formula, case, functional, remark, ¹⁷O isotropic hfcc [MHz], ¹⁷O hyperfine principal value (smallest in magnitude) [MHz], principal value of A(¹⁷O) with the second-largest magnitude [MHz], oxygen-17 principal hyperfine parameter A of largest magnitude [MHz]
amorphous InGaZnO4 with a low mass density of 4.75 g cm⁻³, "O atom (neighbours Ga at 1.82 Å (which has 4 O), In at 2.12 Å (5 O), In at 2.14 Å (3 O); 3.41 Å from the defect) at an O vacancy holding one H (charge 0; as H on metal; the missing O was bonded to 2 In and 1 Ga; nearest metals Ga at 1.8 Å, In at 2.3 Å, Zn at 2.9 Å, In at 3.0 Å and Ga at 3.1 Å)", HSE06 on r2SCAN geometries, not checked against measurements; a learned potential made the glass; this form is never the stable one in HSE06, -97.0, -86.0, -86.0, -118